Simulation summary

When Sr$_{2}$InBi$_{5}$ (Cmmm, no. 65) (under +6.75% shear between [100] and [010]) is calculated with r2SCAN, the τ$_{shear}$ is 1.553 GPa.

When AuIn2 (Fm-3m) (+3.6% shear strain between [001] and [110]) is calculated with HSE06, the τ$_{shear}$ is 0.483 GPa.

We ran PBEsol on Ga$_{2}$NSb (P3m1, no. 156) (under +3% shear between [1$\bar{1}$00] and [0001]) and found that its τ$_{shear}$ is 0.290 GPa.

When rhombohedral barium bismuth oxide (under +3.6% shear between [0001] and [11$\bar{2}$0]) is calculated with HSE06, the τ$_{shear}$ is 1.476 GPa.

When monoclinic WO3 (P21/c) (+1.5% shear strain between [010] and [001]) is calculated with PBEsol (remark: doubtful: the cells may differ in a second way, such as a distortion that only some of them made, so their differences needn't come from the stated change), the τ$_{shear}$ is 0.997 GPa.

We ran PET-OMat-S (machine-learned potential) on Ta$_{2}$MoO$_{8}$ (Cmm2, no. 35) (under +2.25% shear between [010] and [001]) and found that its τ$_{shear}$ is 1.156 GPa.

When C$_{7}$H$_{13}$ClN$_{2}$O$_{5}$ (P2$_{1}$/c, no. 14) (under +3.6% shear between [001] and [010]) is calculated with LDA (remark: doubtful: the cell isn't fully relaxed), the τ$_{shear}$ is 0.122 GPa.

We ran PBEsol on Ru$_{7}$Al (Fm$\bar{3}$m, no. 225) (under +6.75% shear between [110] and [001]) and found that its τ$_{shear}$ is 12.87 GPa.